Simulation summary

crystal; symmetry; theory; modulus of elasticity in shear [GPa]; Young's modulus (Y) [GPa]; Poisson's ratio ν; volumetric mass density [g/cm^3]; bulk modulus [GPa]; universal anisotropy
SrCaBiF2; I4mm, tetragonal; DFT (r2SCAN); 24.5; 63.3; 0.29; 5.66; 50.6; 0.17
Mg6AgGa5; Cmmm, orthorhombic; DFT (r2SCAN); 25.3; 66.2; 0.31; 4.54; 57.0; 0.28